Computed values

With r2SCANh, we obtain for a neutral S vacancy (site 7 of 7) in Hf2Sn2S7Se [Pm] (24-atom cell) (remark: doubtful) a net spin moment of the cell of 0.250 μB and a largest spin moment on one atom of 0.037 μB.
Calculations on In_Be in tetragonal Be₂Zn₂STe₃ [No. 115] (1 in 8) with BEEF-vdW (remark: doubtful) yield a net spin moment of the cell of 0.104 μB and a largest spin moment on one atom of 0.027 μB.
Calculations on Sb_Se (next to 3 Cd and 1 Zn) in rhombohedral Cd₂HgZn₂Se₅ [No. 160] (1 in 20) with BEEF-vdW (remark: doubtful: the moment doesn't fit the electron count, so bands are partly filled on this k-mesh) yield a net spin moment of the cell of 0.737 μB and a largest spin moment on one atom of 0.166 μB.
Calculations on O_Br in rock salt rubidium bromide (1 in 16) with r2SCAN yield a net spin moment of the cell of 0.999 μB and a largest spin moment on one atom of 0.789 μB.